DFT results

We ran r2SCAN+rVV10 on trigonal Ca3Ta6O11 (space group P-3m1) and found that its volume is 13.1 Å³ per atom.

When monoclinic ZnSnSbAs (space group Cc) is calculated with r2SCAN+rVV10, the volume is 27.9 Å³ per atom.

We ran r2SCAN on cubic ordered Sr0.25Ca0.75O (space group Pm-3m) and found that its volume is 14.7 Å³ per atom.

When hexagonal Zr10In3Bi3 (space group P-62m) is calculated with r2SCAN, the volume is 23.3 Å³ per atom.